Computed values

We ran LC-ωPBE-D3(BJ)/SMD//B3LYP-D4 with no outer waters and a literature proton hydration energy on the aqueous equilibrium [Ge(C6H6O7)(OH)2(H2O)] ⇌ [Ge(C6H5O7)(OH)2(H2O)]⁻ + H⁺ (ligand, in any protonation state: citrate) (remark: the same calculation in ωB97M-V/SMD missed its lab check; the method's mean absolute error on like measurements is 4.1 log units) and found that its ionisation constant pKa at 25 °C is -1.3.
We ran r2SCAN-D4/SMD//B3LYP-D4 with no outer waters and a literature proton hydration energy on the aqueous equilibrium [WO2(C3H2O4)(OH)(H2O)]⁻ ⇌ [WO2(C3H2O4)(OH)2]²⁻ + H⁺ (ligand, in any protonation state: malonate) (remark: the same calculation in ωB97M-V/SMD missed its lab check; the method's mean absolute error on like measurements is 4.0 log units) and found that its ionisation constant pKa at 25 °C is 5.4.
We ran PBE0-D3(BJ)/SMD//B3LYP-D4 with 12 explicit outer waters on the aqueous-phase conversion of [NiCl₃(H₂O)₃]⁻ to [NiCl₃(OH)(H₂O)₂]²⁻ with release of H⁺ (remark: the same calculation in ωB97M-V/SMD missed its lab check; the method's mean absolute error on like measurements is 2.2 log units; a species may have a lower form) and found that its ionisation constant pKa at 25 °C is 10.0.
We ran PBE0-D3(BJ)/SMD//B3LYP-D4 with 12 explicit outer waters on the aqueous equilibrium [Cu(C3H2O4)(H2O)3] ⇌ [Cu(C3H2O4)(OH)(H2O)2]⁻ + H⁺ (ligand, in any protonation state: malonate) (remark: the same calculation in ωB97M-V/SMD missed its lab check; the method's mean absolute error on like measurements is 2.2 log units) and found that its ionisation constant pKa at 25 °C is 8.7.
We ran ωB97M-V/SMD//B3LYP-D4 with 12 explicit outer waters on the aqueous equilibrium [Al(SO4)(H2O)5]⁺ ⇌ [Al(SO4)(OH)(H2O)4] + H⁺ (ligand, in any protonation state: sulfate) (remark: this method missed its lab check; the method's mean absolute error on like measurements is 1.6 log units) and found that its ionisation constant pKa at 25 °C is 6.0 and its ΔG°_rxn(25 °C) is 34.3 kJ mol⁻¹.
When the acid ionization reaction C₂HO₄⁻(aq) ⇌ H⁺(aq) + C₂O₄²⁻(aq) (ligand, in any protonation state: oxalate) is calculated with PBE0-D3(BJ)/SMD//B3LYP-D4 with no outer waters and a literature proton hydration energy (remark: the same calculation in ωB97M-V/SMD missed its lab check; the method's mean absolute error on like measurements is 3.8 log units), the ionisation constant pKa at 25 °C is 10.0.
When the dissociation of [Ce(SO₄)(H₂O)₇]⁺ into [Ce(SO₄)(OH)(H₂O)₆] and H⁺ in aqueous solution (ligand, in any protonation state: sulfate) is calculated with ωB97M-V/SMD//B3LYP-D4 with 12 explicit outer waters (remark: this method missed its lab check; the method's mean absolute error on like measurements is 1.6 log units), the ionisation constant pKa at 25 °C is 10.4 and the ΔG°_rxn(25 °C) is 59.1 kJ mol⁻¹.
We ran PBE0-D3(BJ)/SMD//B3LYP-D4 with 12 explicit outer waters on the deprotonation of [Ge(C₆H₄O₂)(OH)₂(H₂O)] to [Ge(C₆H₄O₂)(OH)₃]⁻ and H⁺ in aqueous solution (ligand, in any protonation state: catecholate) (remark: the same calculation in ωB97M-V/SMD missed its lab check; the method's mean absolute error on like measurements is 2.2 log units) and found that its ionisation constant pKa at 25 °C is 2.3.
We ran PBE0-D3(BJ)/SMD//B3LYP-D4 with 12 explicit outer waters on the aqueous-phase deprotonation reaction [Y(HO₂)(H₂O)₆]²⁺ → [Y(HO₂)(OH)(H₂O)₅]⁺ + H⁺ (ligand, in any protonation state: peroxide) (remark: the same calculation in ωB97M-V/SMD missed its lab check; the method's mean absolute error on like measurements is 2.2 log units) and found that its ionisation constant pKa at 25 °C is 3.6.
When the deprotonation of [SnCl₂(OH)₂(H₂O)₂] to [SnCl₂(OH)₃(H₂O)]⁻ and H⁺ in aqueous solution is calculated with ωB97M-V/SMD//B3LYP-D4 with no outer waters and a literature proton hydration energy (remark: this method missed its lab check; the method's mean absolute error on like measurements is 4.1 log units), the ionisation constant pKa at 25 °C is 0.2 and the ΔG°_rxn(25 °C) is 1.4 kJ mol⁻¹.
When the aqueous equilibrium [Sc(NH3)(H2O)7]³⁺ ⇌ [Sc(NH3)(OH)(H2O)4]²⁺ + 2 H2O + H⁺ is calculated with ωB97M-V/SMD//B3LYP-D4 with 12 explicit outer waters (remark: this method missed its lab check; the method's mean absolute error on like measurements is 1.6 log units), the ionisation constant pKa at 25 °C is 2.3 and the ΔG°_rxn(25 °C) is 13.0 kJ mol⁻¹.
When the dissociation of [Ru(C₆H₄O₂)(H₂O)₄]⁺ into [Ru(C₆H₄O₂)(OH)(H₂O)₃] and H⁺ in aqueous solution (ligand, in any protonation state: catecholate) is calculated with ωB97M-V/C-PCM//B3LYP-D4 with no outer waters and a literature proton hydration energy (remark: the same calculation in ωB97M-V/SMD missed its lab check), the ionisation constant pKa at 25 °C is -0.4.
We ran r2SCAN-D4/SMD//B3LYP-D4 with no outer waters and a literature proton hydration energy on the dissociation of [Cu(C₆H₅N₃)(H₂O)₂]⁺ into [Cu(C₆H₄N₃)(H₂O)], H₂O and H⁺ in water (ligand, in any protonation state: benzotriazole) (remark: the same calculation in ωB97M-V/SMD missed its lab check; the method's mean absolute error on like measurements is 4.0 log units) and found that its ionisation constant pKa at 25 °C is 6.4.
We ran r2SCAN-D4/SMD//B3LYP-D4 with no outer waters and a literature proton hydration energy on the dissociation of [Pb(HO₂)(H₂O)₄]⁺ into [Pb(HO₂)(OH)(H₂O)₂], H₂O and H⁺ in water (ligand, in any protonation state: peroxide) (remark: the same calculation in ωB97M-V/SMD missed its lab check; the method's mean absolute error on like measurements is 4.0 log units) and found that its ionisation constant pKa at 25 °C is 6.9.
We ran LC-ωPBE-D3(BJ)/SMD//B3LYP-D4 with no outer waters and a literature proton hydration energy on the aqueous equilibrium C4H8NO4⁺ ⇌ C4H7NO4 + H⁺ (ligand, in any protonation state: iminodiacetate) (remark: the same calculation in ωB97M-V/SMD missed its lab check; the method's mean absolute error on like measurements is 3.8 log units) and found that its ionisation constant pKa at 25 °C is 2.2.
When the aqueous-phase deprotonation reaction [ScF(H₂O)₅]²⁺ → [ScF(OH)(H₂O)₄]⁺ + H⁺ is calculated with PBE0-D3(BJ)/SMD//B3LYP-D4 with no outer waters and a literature proton hydration energy (remark: the same calculation in ωB97M-V/SMD missed its lab check; the method's mean absolute error on like measurements is 4.1 log units), the ionisation constant pKa at 25 °C is 3.4.
When H⁺ release from aqueous [Cu(NH₂OH)(H₂O)₃]⁺ yielding dissolved [Cu(NH₂OH)(OH)] plus 2 H₂O (ligand, in any protonation state: hydroxylamine) is calculated with PBE0-D3(BJ)/SMD//B3LYP-D4 with no outer waters and a literature proton hydration energy (remark: the same calculation in ωB97M-V/SMD missed its lab check; the method's mean absolute error on like measurements is 4.1 log units), the ionisation constant pKa at 25 °C is 7.1.
We ran LC-ωPBE-D3(BJ)/SMD//B3LYP-D4 with no outer waters and a literature proton hydration energy on the dissociation of [Al(C₄H₄O₆)(H₂O)₄]⁺ into [Al(C₄H₃O₆)(H₂O)₃], H₂O and H⁺ in water (ligand, in any protonation state: L-tartrate) (remark: the same calculation in ωB97M-V/SMD missed its lab check; the method's mean absolute error on like measurements is 4.1 log units) and found that its ionisation constant pKa at 25 °C is 0.9.
We ran PBE0-D3(BJ)/SMD//B3LYP-D4 with no outer waters and a literature proton hydration energy on the aqueous equilibrium [Pb(NO3)(H2O)4]⁺ ⇌ [Pb(NO3)(OH)(H2O)2] + H2O + H⁺ (ligand, in any protonation state: nitrate) (remark: the same calculation in ωB97M-V/SMD missed its lab check; the method's mean absolute error on like measurements is 4.1 log units) and found that its ionisation constant pKa at 25 °C is 6.4.
We ran LC-ωPBE-D3(BJ)/SMD//B3LYP-D4 with no outer waters and a literature proton hydration energy on the deprotonation of [VOF(OH)₂] to [VO₂F(OH)]⁻ and H⁺ in aqueous solution (remark: the same calculation in ωB97M-V/SMD missed its lab check; the method's mean absolute error on like measurements is 4.1 log units) and found that its ionisation constant pKa at 25 °C is 0.8.
We ran PBE0-D3(BJ)/SMD//B3LYP-D4 with no outer waters and a literature proton hydration energy on the deprotonation of [NiF₂(H₂O)₄] to [NiF₂(OH)(H₂O)₃]⁻ and H⁺ in aqueous solution (remark: the same calculation in ωB97M-V/SMD missed its lab check; the method's mean absolute error on like measurements is 4.1 log units) and found that its ionisation constant pKa at 25 °C is 16.2.
We ran r2SCAN-D4/SMD//B3LYP-D4 with 12 explicit outer waters on the aqueous-phase conversion of [VO₂F(OH)]⁻ to [VO₃F]²⁻ with release of H⁺ (remark: the same calculation in ωB97M-V/SMD missed its lab check; the method's mean absolute error on like measurements is 2.6 log units) and found that its ionisation constant pKa at 25 °C is 4.6.
When the dissociation of [Ni(CH₂N₅)(H₂O)₅]⁺ into [Ni(CH₂N₅)(OH)(H₂O)₄] and H⁺ in aqueous solution (ligand, in any protonation state: 5-aminotetrazolate) is calculated with LC-ωPBE-D3(BJ)/SMD//B3LYP-D4 with no outer waters and a literature proton hydration energy (remark: the same calculation in ωB97M-V/SMD missed its lab check; the method's mean absolute error on like measurements is 4.1 log units), the ionisation constant pKa at 25 °C is 13.4.
We ran PBE0-D3(BJ)/SMD//B3LYP-D4 with 12 explicit outer waters on the aqueous equilibrium [Cu(C2H4NO2)(H2O)4]⁺ ⇌ [Cu(C2H4NO2)(OH)(H2O)2] + H2O + H⁺ (ligand, in any protonation state: glycinate) (remark: the same calculation in ωB97M-V/SMD missed its lab check; the method's mean absolute error on like measurements is 2.2 log units) and found that its ionisation constant pKa at 25 °C is 4.1.
We ran ωB97M-V/SMD//B3LYP-D4 with 12 explicit outer waters plus a DLPNO-CCSD(T) correction found without them on the aqueous equilibrium [Ge(C6H4O2)(OH)3]⁻ + H2O ⇌ [Ge(C6H4O2)(OH)4]²⁻ + H⁺ (ligand, in any protonation state: catecholate) (remark: the same calculation in ωB97M-V/SMD missed its lab check; the method's mean absolute error on like measurements is 1.9 log units) and found that its ionisation constant pKa at 25 °C is 10.2.
We ran r2SCAN-D4/SMD//B3LYP-D4 with 12 explicit outer waters on the aqueous-phase deprotonation reaction [CoF(H₂O)₅]²⁺ → [CoF(OH)(H₂O)₄]⁺ + H⁺ (remark: the same calculation in ωB97M-V/SMD missed its lab check; the method's mean absolute error on like measurements is 2.6 log units) and found that its ionisation constant pKa at 25 °C is 1.9.
When the aqueous equilibrium [Zr(H2O)8]⁴⁺ ⇌ [Zr(OH)(H2O)6]³⁺ + H2O + H⁺ is calculated with PBE0-D3(BJ)/SMD//B3LYP-D4 with no outer waters and a literature proton hydration energy (remark: the same calculation in ωB97M-V/SMD missed its lab check; the method's mean absolute error on like measurements is 4.1 log units), the ionisation constant pKa at 25 °C is -6.0.
When the aqueous-phase conversion of [Pd(OH)₃(H₂O)]⁻ to [Pd(OH)₄]²⁻ with release of H⁺ is calculated with PBE0-D3(BJ)/SMD//B3LYP-D4 with no outer waters and a literature proton hydration energy (remark: the same calculation in ωB97M-V/SMD missed its lab check; the method's mean absolute error on like measurements is 4.1 log units), the ionisation constant pKa at 25 °C is 15.2.
We ran LC-ωPBE-D3(BJ)/SMD//B3LYP-D4 with no outer waters and a literature proton hydration energy on the aqueous-phase deprotonation reaction [Fe(C₄H₅O₆)(H₂O)₄]²⁺ → [Fe(C₄H₄O₆)(H₂O)₄]⁺ + H⁺ (ligand, in any protonation state: L-tartrate) (remark: the same calculation in ωB97M-V/SMD missed its lab check; the method's mean absolute error on like measurements is 4.1 log units) and found that its ionisation constant pKa at 25 °C is -4.9.
We ran DLPNO-CCSD(T)/CBS//B3LYP-D4 plus ωB97M-V/SMD solvation with no outer waters and a literature proton hydration energy on the aqueous equilibrium [MoO2F2(H2O)2] ⇌ [MoO2F2(OH)]⁻ + H2O + H⁺ (remark: the same calculation in ωB97M-V/SMD missed its lab check; the method's mean absolute error on like measurements is 4.4 log units) and found that its ionisation constant pKa at 25 °C is 3.9.
When the dissociation of [Cu(CH₂N₅)(H₂O)₅]⁺ into [Cu(CH₂N₅)(OH)(H₂O)₃], H₂O and H⁺ in water (ligand, in any protonation state: 5-aminotetrazolate) is calculated with PBE0-D3(BJ)/SMD//B3LYP-D4 with no outer waters and a literature proton hydration energy (remark: the same calculation in ωB97M-V/SMD missed its lab check; the method's mean absolute error on like measurements is 4.1 log units), the ionisation constant pKa at 25 °C is 6.8.
When the aqueous equilibrium [Ta(O2)(OH)3(H2O)2] ⇌ [Ta(O2)(OH)4(H2O)]⁻ + H⁺ (ligand, in any protonation state: peroxide) is calculated with DLPNO-CCSD(T)/CBS//B3LYP-D4 plus ωB97M-V/SMD solvation with no outer waters and a literature proton hydration energy (remark: the same calculation in ωB97M-V/SMD missed its lab check; the method's mean absolute error on like measurements is 4.4 log units), the ionisation constant pKa at 25 °C is 7.7.